Simulation summary

We ran r2SCAN+rVV10 on the reaction O-H* + O-GeH3* → (O)2GeH2* + H2 (later ligand exchange; following O-H* + Ge2H6 → O-GeH3* + GeH4; the grafted Ge is bonded to one O of the surface; GeH3 = germyl) on amorphous SiO2 with 4.1 OH per nm² (1.45 nm² cell) (remark: may be largely strain; one patch of a glass that a learned potential made) and found that its difference in zero-point energy between the separated products and the reactant state (products minus reactant) is -0.20 eV.